First-principles data

At the RPBE level, diffusion of the pair of substitutional Sb and a vacancy on Si sites along the (131) twin boundary in C54 TiSi2 (taking a as the shortest and c as the longest cell axis) (remark: not checked against measurements) shows a defect formation energy at the boundary minus that of the same defect in bulk TiSi$_2$ of -1.22 eV.